Formula; Case; Functional; Remark; Result
HfO2/SiO2 on Si(110); model's 6 Hf atoms bonded to five O in the amorphous HfO2 in a stack; PBEsol on HSE06 geometries; "atoms' shifts narrowly missed their lab check; one small model of the interface; the frozen core made Hf's shifts 21% too large in test molecules"; "mean initial-state Hf 4f binding energy shift relative to the average in the amorphous HfO₂ interior -0.04 eV; lower end of the range of initial-state Hf 4f binding energy shifts from the average line inside the amorphous HfO₂ -0.42 eV; highest Hf 4f core-level BE shift excluding final-state effects, referenced to the mean line inside the amorphous HfO₂ 0.62 eV"
monoclinic HfO2(010) between Pt(111) electrodes; model's 5 Hf atoms bonded to six O and one Pt in the monoclinic HfO2(010) in a stack; PBEsol on r2SCAN geometries; "atoms' shifts narrowly missed their lab check; one small model of the interface; the shift's zero is unsure by a few tenths of an eV; the frozen core made Hf's shifts 21% too large in test molecules"; "average initial-state Hf 4f BE shift vs. the mean BE in m-HfO₂(010) at 3–5.5 Å from the metal 0.17 eV; lowest value of the initial-state contribution to the Hf 4f binding energy shift, measured from the mean line in monoclinic HfO₂(010) at a distance of 3 to 5.5 Å from the metal 0.04 eV; upper end of the range of initial-state hafnium 4f XPS shifts from the mean peak position in monoclinic HfO₂(010) at a distance of 3 to 5.5 Å from the metal 0.32 eV"